DFT results

crystal & symmetry & system & theory & mean atomic volume [Å³ per atom] \\
\hline
Pd2InAu & No. 123 & - & DFT (PBEsol) & 16.4 \\
InIBr2 & No. 8 & - & MACE-MPA-0+D3(BJ) (machine-learned potential) & 34.8 \\
Ga2Al3P5 & R3m & at 2 GPa & DFT (PBEsol) & 19.9 \\
ZnCd2S2Se & No. 44 & - & Stillinger-Weber (force field) & 24.1 \\
In2Ag2SeSTe2 & No. 5 & - & SevenNet-0 (machine-learned potential) & 31.1 \\
SnSc3O & No. 221 & - & DFT-LDA & 16.3 \\
Ru9MoTi2 & No. 164 & - & DFT (PBEsol) & 13.8 \\
BaSr2La & P4/mmm & - & DFT (PBEsol) & 48.2 \\